Calculated properties

r2SCAN meta-GGA predicts that barium hexagallate (BaGa12O19) in P63mc has an electrons per atom (filled shells, O 2p) of 5.0 and a band centre from the valence band top (filled shells, O 2p) of -2.43 eV.
r2SCAN meta-GGA gives Y6AuS5 in C2/m an electrons per atom (filled shells, Y 4d) of 2.2, an electrons per atom (filled shells, Au 5d) of 9.5, a band centre from the Fermi level (filled shells, Au 5d) of -5.51 eV, an electrons per atom (filled shells, S 3p) of 4.7 and a band centre from the Fermi level (filled shells, S 3p) of -5.24 eV.
r2SCAN+rVV10 predicts that TiMo2Se2S4 in P3m1 has an electrons per atom (filled shells, Ti 3d) of 2.8, a band centre from the Fermi level (filled shells, Ti 3d) of -2.50 eV, an electrons per atom (filled shells, Mo 4d) of 5.1, a band centre from the Fermi level (filled shells, Mo 4d) of -3.63 eV, an electrons per atom (filled shells, Se 4p) of 4.4 and a band centre from the Fermi level (filled shells, Se 4p) of -2.85 eV.
r2SCAN meta-GGA gives Ti10Si7 in P-31m an electrons per atom (filled shells, Ti 3d) of 3.0, a band centre from the Fermi level (filled shells, Ti 3d) of -1.64 eV, an electrons per atom (filled shells, Si 3p) of 3.1 and a band centre from the Fermi level (filled shells, Si 3p) of -2.97 eV.
r2SCAN meta-GGA gives Ni4PdCu in C2/m an electrons per atom (filled shells, Ni 3d) of 8.8, a band centre from the Fermi level (filled shells, Ni 3d) of -2.06 eV, an electrons per atom (filled shells, Pd 4d) of 9.4, a band centre from the Fermi level (filled shells, Pd 4d) of -3.63 eV, an electrons per atom (filled shells, Cu 3d) of 9.7 and a band centre from the Fermi level (filled shells, Cu 3d) of -2.91 eV.
r2SCAN+rVV10 gives K3Nb2AsSe11 in Cc an electrons per atom (filled shells, Se 4p) of 4.4 and a band centre from the valence band top (filled shells, Se 4p) of -2.33 eV.
r2SCAN+rVV10 gives ordered W0.5Mo0.5Te0.5SeS0.5 in P3m1 an electrons per atom (filled shells, Te 5p) of 4.1, a band centre from the Fermi level (filled shells, Te 5p) of -3.46 eV, an electrons per atom (filled shells, Se 4p) of 4.2, a band centre from the Fermi level (filled shells, Se 4p) of -3.89 eV, an electrons per atom (filled shells, S 3p) of 4.3 and a band centre from the Fermi level (filled shells, S 3p) of -4.37 eV.
r2SCAN meta-GGA gives PuPd2GeSi in I4mm an electrons per atom (filled shells, Pu 6d) of 2.4, a band centre from the Fermi level (filled shells, Pu 6d) of -3.18 eV, an electrons per atom (filled shells, Pu 5f) of 5.3, a band centre from the Fermi level (filled shells, Pu 5f) of -1.09 eV, an electrons per atom (filled shells, Pd 4d) of 9.2 and a band centre from the Fermi level (filled shells, Pd 4d) of -3.64 eV.
r2SCAN meta-GGA gives LaY2 in C2/m an electrons per atom (filled shells, La 5d) of 2.5, a band centre from the Fermi level (filled shells, La 5d) of -1.01 eV, an electrons per atom (filled shells, La 4f) of 0.1, a band centre from the Fermi level (filled shells, La 4f) of -0.59 eV, an electrons per atom (filled shells, Y 4d) of 1.9 and a band centre from the Fermi level (filled shells, Y 4d) of -0.89 eV.
r2SCAN meta-GGA predicts that Fe3Co in R-3m has an electrons per atom (filled shells, Fe 3d) of 6.8, a band centre from the Fermi level (filled shells, Fe 3d) of -2.48 eV, an electrons per atom (filled shells, Co 3d) of 7.7 and a band centre from the Fermi level (filled shells, Co 3d) of -2.76 eV.
r2SCAN meta-GGA gives Hf5Ru4In in P4/mmm an electrons per atom (filled shells, Hf 5d) of 2.9, a band centre from the Fermi level (filled shells, Hf 5d) of -2.82 eV, an electrons per atom (filled shells, Ru 4d) of 7.3, a band centre from the Fermi level (filled shells, Ru 4d) of -2.86 eV, an electrons per atom (filled shells, In 5s) of 1.1 and a band centre from the Fermi level (filled shells, In 5s) of -6.18 eV.
r2SCAN+rVV10 gives Rb2CoPd2S4 in Fmmm an electrons per atom (filled shells, S 3p) of 4.7 and a band centre from the valence band top (filled shells, S 3p) of -3.70 eV.
r2SCAN+rVV10 gives zirconium(IV) sulfide (ZrS2) in I4/m an electrons per atom (filled shells, Zr 4d) of 2.6, an electrons per atom (filled shells, S 3p) of 4.6 and a band centre from the valence band top (filled shells, S 3p) of -2.18 eV.
r2SCAN+rVV10 gives HfGeSe3 in Pnma an electrons per atom (filled shells, Hf 5d) of 2.7, an electrons per atom (filled shells, Ge 4s) of 1.8, a band centre from the valence band top (filled shells, Ge 4s) of -6.63 eV, an electrons per atom (filled shells, Ge 4p) of 1.9, an electrons per atom (filled shells, Se 4p) of 4.5 and a band centre from the valence band top (filled shells, Se 4p) of -2.73 eV.
r2SCAN meta-GGA predicts that Sc6GeTe2Se3 in C2/m has an electrons per atom (filled shells, Te 5s) of 1.7, a band centre from the Fermi level (filled shells, Te 5s) of -12.67 eV, an electrons per atom (filled shells, Te 5p) of 4.7, a band centre from the Fermi level (filled shells, Te 5p) of -4.23 eV, an electrons per atom (filled shells, Se 4p) of 4.8 and a band centre from the Fermi level (filled shells, Se 4p) of -5.06 eV.
r2SCAN meta-GGA predicts that Rb3TiOF5 in I4mm has an electrons per atom (filled shells, F 2p) of 5.7 and a band centre from the valence band top (filled shells, F 2p) of -2.34 eV.